First-principles data

Calculations on neutral tellurium on the selenium site (site 1 of 7) in Mo<sub>4</sub>Se<sub>7</sub>Te (#156) (36-atom supercell, referenced to the pure elements) with vdW-DF-C09 (remark: doubtful: it includes the strain energy of another functional's geometry) yield an energy of formation of 0.86 eV. Calculations on a neutral aluminum monovacancy (site 1 of 3) in TaNbAl<sub>6</sub> (#65) (in-plane biaxial strain of -0.75%, (010)-oriented ({001} in the tetragonal setting), supercell size 32 atoms, elemental reference states) with DFT-PBEsol yield an energy of formation of 2.23 eV. Calculations on a neutral B vacancy in r-BN (R3m) (50-atom cell, N-rich) with r2SCAN+rVV10 yield an energy of formation of 7.62 eV. With DFT-PBEsol, we obtain for a neutral selenium monovacancy in Cd<sub>2</sub>SSe (#160) (28-atom supercell, referenced to the pure elements) (remark: doubtful: it includes the strain energy of another functional's geometry) an energy of formation of 2.87 eV. Calculations on a neutral nitrogen monovacancy in In<sub>2</sub>GaAlN<sub>4</sub> (#82) (32-atom supercell, referenced to the pure elements) with SevenNet-l3i5 (machine-learned potential) yield an energy of formation of 2.92 eV. With DFT-PBEsol, we obtain for neutral silicon on the platinum site (next to 6 Si and 4 Ti) in TiPtSi<sub>2</sub> (#6) (32-atom supercell, referenced to the pure elements) an energy of formation of 1.90 eV. Calculations on a neutral chlorine monovacancy in cadmium chloride (#166) (Cd-rich limit, 48-atom supercell) with DFT (LDA) (remark: doubtful: it includes the strain energy of another functional's geometry) yield an energy of formation of 1.90 eV. With MACE-MPA-0 (machine-learned potential), we obtain for a neutral calcium monovacancy (site 2 of 2) in Ca<sub>3</sub>LaSi<sub>8</sub> (#115) (24-atom supercell, referenced to the pure elements) an energy of formation of 2.62 eV. With DFT-PBEsol, we obtain for a neutral interstitial oxygen atom in WMoTe<sub>4</sub> (#11) (24-atom supercell, referenced to the pure elements) (remark: doubtful: it includes the strain energy of another functional's geometry) an energy of formation of -0.59 eV. With DFT-r2SCAN, we obtain for a neutral tellurium self-interstitial in WMoSTe<sub>3</sub> (#156) (24-atom supercell, referenced to the pure elements) (remark: doubtful: it includes the strain energy of another functional's geometry) an energy of formation of 4.48 eV. Calculations on a neutral interstitial oxygen atom in CsRbGeF<sub>6</sub> (#216) (36-atom supercell, referenced to the pure elements) with DFT-PBE yield an energy of formation of 2.27 eV. With DFT-r2SCAN, we obtain for a neutral H interstitial in Cu3Sn (P63/mmc) (24-atom cell, Cu-rich) an energy of formation of 0.91 eV. Calculations on a neutral palladium monovacancy in IrPdGe (#129) (24-atom supercell, referenced to the pure elements) with MACE-MPA-0 (machine-learned potential) yield an energy of formation of 0.63 eV. With DFT-r2SCAN, we obtain for a neutral Mo vacancy in MoPt2Si3 (Pmc21) (24-atom cell, from the pure elements) an energy of formation of 2.60 eV. With optB88-vdW, we obtain for a neutral Ge vacancy (6-fold site) in HfGe2 (Cmcm) (30-atom cell, Ge-rich) (remark: doubtful: it includes the strain energy of another functional's geometry) an energy of formation of 0.32 eV. Calculations on a neutral interstitial hydrogen atom in aluminum fluoride (#221) (Al-rich limit, 32-atom supercell) with PBEsol+D3(BJ) (remark: doubtful: it includes the strain energy of another functional's geometry) yield an energy of formation of 2.39 eV. With PBE+D3(BJ), we obtain for a neutral Sb interstitial in Ga2AlP2Sb (P3m1) (24-atom cell, from the pure elements) (remark: doubtful: it includes the strain energy of another functional's geometry) an energy of formation of 3.61 eV. Calculations on a neutral oxygen monovacancy (site 5 of 8) in MgZnO<sub>2</sub> (#8) (32-atom supercell, referenced to the pure elements) with SevenNet-0 (machine-learned potential) yield an energy of formation of 5.51 eV. Calculations on a neutral hafnium monovacancy in a sheet of HfZrN<sub>2</sub>Cl<sub>2</sub> (24-atom supercell, referenced to the pure elements) with DFT-PBEsol yield an energy of formation of 12.41 eV. With PET-OMAD-S (machine-learned potential), we obtain for a neutral germanium monovacancy in Si<sub>3</sub>GeSn<sub>2</sub> (#156) (24-atom supercell, referenced to the pure elements) an energy of formation of 1.29 eV. With DFT-PBE, we obtain for a neutral oxygen monovacancy (next to 2 Ge and 1 Sn) in SnGeO<sub>4</sub> (#31) (24-atom supercell, referenced to the pure elements) an energy of formation of 4.06 eV. Calculations on a neutral arsenic monovacancy in gallium arsenide (#119) (-3% biaxial (001) strain, 32-atom supercell, As-rich conditions) with DFT-r2SCAN (remark: doubtful: it includes the strain energy of another functional's geometry) yield an energy of formation of 3.14 eV. With r2SCAN+rVV10, we obtain for neutral sulfur on the selenium site in Pt<sub>3</sub>SeS<sub>5</sub> (#156) (36-atom supercell, referenced to the pure elements) (remark: doubtful: it includes the strain energy of another functional's geometry) an energy of formation of -0.23 eV. With DFT-PBEsol, we obtain for neutral tellurium on the cadmium site in AgCd<sub>2</sub>AlTe<sub>4</sub> (#25) (32-atom supercell, referenced to the pure elements) an energy of formation of 1.86 eV. With DFT (LDA), we obtain for a neutral oxygen monovacancy in Ba<sub>2</sub>OI<sub>2</sub> (#72) (30-atom supercell, referenced to the pure elements) an energy of formation of 6.23 eV. Calculations on a neutral Ge vacancy in A15 Ta3Ge (Pm-3n) (32-atom cell, Ta-rich) with DFT-r2SCAN yield an energy of formation of 3.89 eV. With MACE-MPA-0 (machine-learned potential), we obtain for a neutral selenium monovacancy (site 3 of 3) in Nb<sub>2</sub>SSe<sub>3</sub> (#156) (24-atom supercell, referenced to the pure elements) (remark: doubtful: it includes the strain energy of another functional's geometry) an energy of formation of 2.30 eV. Calculations on a neutral interstitial hydrogen atom in face-centered cubic potassium (27-atom supercell, referenced to the pure elements) with MACE-MPA-0 (machine-learned potential) yield an energy of formation of -0.05 eV. Calculations on a neutral interstitial copper atom in InGaO<sub>3</sub> (#8) (30-atom supercell, referenced to the pure elements) with DFT-r2SCAN yield an energy of formation of 2.76 eV. Calculations on a neutral carbon monovacancy in HfWC (#156) (27-atom supercell, referenced to the pure elements) with DFT-PBEsol yield an energy of formation of 2.68 eV. With MACE-MPA-0 (machine-learned potential), we obtain for a neutral silicon monovacancy in zinc silicon nitride (#160) (28-atom supercell, referenced to the pure elements) (remark: doubtful: it includes the strain energy of another functional's geometry) an energy of formation of 5.24 eV. With DFT-PBE, we obtain for a neutral oxygen monovacancy (next to 2 Ti and 1 Zr) in zirconium titanate (#26) (24-atom supercell, referenced to the pure elements) (remark: doubtful: it includes the strain energy of another functional's geometry) an energy of formation of 5.37 eV.